Simulation summary

When orthorhombic NaTlCu₁₂Al₁₆Th₂O₄₈ [Cmmm] is calculated with r2SCAN, the G is 138 GPa and the modulus of elasticity is 344 GPa.

When Mg2SnS4 [P4122] is calculated with HSE06, the calculated band gap Eg is 2.46 eV. Experiment gives Mg2SnS4 (orthorhombic, Pnma) a band gap of 2.05 eV (approximate).

We ran r2SCAN+rVV10 on monoclinic HgF₂·H₂O [P2₁] and found that its compression modulus is 54 GPa.

When trigonal MgB₂C₂ [P3̄m1] is calculated with r2SCAN, the cell volume per atom is 7.4 A^3/atom.